DFT results

At the DFT (LDA) level, Si3N (P6322, hexagonal) shows a volume per atom of 12 A^3/atom.